* Ca6Mg5Sn intermetallic in Cmmm, orthorhombic: DFT-r2SCAN ħω_p 3.66 eV, √⟨v_F²⟩ 5.01 ×10⁵ m/s, ρ·λ 20.0 ×10⁻¹⁶ Ω m², lowest plasma frequency ωp 3.22 eV, ħω_p (max) 3.99 eV, ρ0λ along the best axis 16.6 ×10⁻¹⁶ Ω m²
* La2EuPt3Pb3 in Amm2: DFT-r2SCAN ħω_p 2.00 eV, √⟨v_F²⟩ 2.89 ×10⁵ m/s, ρ·λ 38.9 ×10⁻¹⁶ Ω m², lowest plasma frequency ωp 1.67 eV, ħω_p (max) 2.37 eV, ρ0λ along the best axis 29.0 ×10⁻¹⁶ Ω m²
* Ta3Mn8Zn in P3m1: DFT-r2SCAN ħω_p 1.46 eV, √⟨v_F²⟩ 1.31 ×10⁵ m/s, ρ·λ 34.0 ×10⁻¹⁶ Ω m², lowest plasma frequency ωp 0.99 eV, ħω_p (max) 2.10 eV, ρ0λ along the best axis 18.1 ×10⁻¹⁶ Ω m²
* Zr6RhS2 (zirconium rhodium sulfide) in Pnnm, orthorhombic: DFT-r2SCAN ħω_p 2.48 eV, √⟨v_F²⟩ 2.55 ×10⁵ m/s, ρ·λ 23.2 ×10⁻¹⁶ Ω m², lowest plasma frequency ωp 1.22 eV, ħω_p (max) 3.86 eV, ρ0λ along the best axis 10.7 ×10⁻¹⁶ Ω m²